Task: estimate the r2SCAN result for the L12 Al3Sc(111) / 4 atomic planes of rock-salt TiN(001) / L12 Al3Sc(111) junction (layer sequence from the bottom, lattice-matched with 3:10:3 surface cells, maximum strain of 2.3%, close-packed rows unrotated, leads aligned with each other) (remark: an idealized interface).
Answer: net areal charge density σ_Bader of the lower Al3Sc 1.0 e/nm², net charge per unit area of the TiN from Bader analysis -2.0 e/nm² and net Bader charge per unit area on the top Al3Sc 1.0 e/nm²

Q: What does r2SCAN give for the L12 Al3Sc(111) / Si-terminated fluorite NiSi2(111) junction (stacking from bottom to top, 3:7 coincidence cell, strain ≤ 0.3%, close-packed rows rotated by 11° from one crystal to the next) (remark: an idealized interface)?
A: The net areal charge density σ_Bader of the lower Al3Sc is 6.1 e/nm² and the net Bader charge per unit area on the top NiSi2 is -6.1 e/nm².

Task: estimate the r2SCAN result for the L12 Al3Sc(111) / 7 atomic planes of N-terminated rock-salt TaN(111) / L12 Al3Sc(111) junction (bottom-to-top order, 4:13:4 commensurate interface supercell (surface cells per layer), max. strain 2.1%, layer-to-layer twist of close-packed rows 14°, then 14°, top and bottom electrodes aligned) (remark: an idealized interface).
Answer: net areal charge density σ_Bader of the lower Al3Sc 9.8 e/nm², net charge per unit area of the TaN from Bader analysis -19.4 e/nm² and net Bader charge per unit area on the top Al3Sc 9.6 e/nm²